{"compound": "ordered Hf0.5Zr0.5O2", "space_group": "Pc", "system": "oxygen–zirconium divacancy (Va_O–Va_Zr), O site, CN = 2 Hf + 2 Zr, ⟨d⟩ = 2.19 Å, M = 0 μB (q = +2) and 1 μB (q = +1), metastable geometry for q = +1", "method": "DD-r2SCAN", "total mass-weighted distortion ΔQ (+2/+1) [amu^½ Å]": 6.49, "largest atom displacement on changing charge state, +2/+1 [Å]": 1.06}